First-principles data

According to r2SCAN, Rh3CoCu6Al2 (Cm, no. 8) has a mean first-shell distance at the Rh site of 2.696 Å.